Simulation summary

In2AsBi, Se substituting for As in a sheet, 25% Se by PBEsol+SOC -> near-Fermi-level density of states (DOS, window half-width ≈ 0.4 eV) 0.269 states/eV per atom